Simulation summary

Compound; Space group; Case; Theory; Remark; Result; observed
VMoN2; P3m1; -; PBE; -; density of electronic states g(E) within roughly 0.2 eV on either side of the Fermi level 0.427 states/eV per atom; -
Na2WTlF6; Fm-3m; -; rev-vdW-DF2; -; density of electronic states g(E) within roughly 0.2 eV on either side of the Fermi level 1.464 states/eV per atom; -
AlAs₂Cl₂Nb; P2/m, no. 10; -; PBE+D3(BJ); doubtful; density of electronic states g(E) within roughly 0.2 eV on either side of the Fermi level 0.480 states/eV per atom; -
NiCu3; Cmmm; +1.2% biaxial strain in the (100) plane; LDA; -; "density of electronic states g(E) within roughly 0.2 eV on either side of the Fermi level 0.497 states/eV per atom; mean Fermi velocity ⟨vF⟩ 5.058 10⁵ m/s"; -
N₂SiZn; P6̄m2, no. 187; -; PBE; -; density of electronic states g(E) within roughly 0.2 eV on either side of the Fermi level 0.091 states/eV per atom; -
RuSi₂; Fm3̄m, no. 225; -; r²SCAN; -; "density of electronic states g(E) within roughly 0.2 eV on either side of the Fermi level 0.695 states/eV per atom; mean Fermi velocity ⟨vF⟩ 6.008 10⁵ m/s"; -
PdTiZn₂; Fm3̄m, no. 225; -; LAK; -; "density of electronic states g(E) within roughly 0.2 eV on either side of the Fermi level 0.460 states/eV per atom; mean Fermi velocity ⟨vF⟩ 3.223 10⁵ m/s"; -
fluorite-type CoSi2; Fm-3m; -; PBE; -; "density of electronic states g(E) within roughly 0.2 eV on either side of the Fermi level 0.354 states/eV per atom; mean Fermi velocity ⟨vF⟩ 7.316 10⁵ m/s; Voigt–Reuss–Hill shear modulus 64.49 GPa; isotropic Young's modulus in the Voigt–Reuss–Hill (VRH) scheme 172.8 GPa; elastic tensor component C11 236.3 GPa; elastic tensor component C12 150.7 GPa"; Young's modulus 160 GPa, C11 225 GPa (single crystal, 298 K, ultrasonic), C12 138 GPa (single crystal, 298 K, ultrasonic)